- amorphous InGaZnO4, O vacancy holding one H (charge 0; as H on metal; the missing O was bonded to 1 Ga and 3 Zn; nearest metals Zn at 1.7 Å, Zn at 1.9 Å, Ga at 2.1 Å, Zn at 2.2 Å and In at 3.4 Å): LAK on r2SCAN geometries (remark: not checked against measurements; a learned potential made the glass; it may ionize in a larger cell; this form is never the stable one in HSE06) In, Ga and H hyperfine-induced ESR width (SD of the full spectrum about its centre) 20.3 mT, rms width of the whole ESR spectrum from In, Ga and H hyperfine coupling with the dominant nucleus omitted 8.3 mT, PR_spin (fraction of cell, ≈170 atoms) 0.060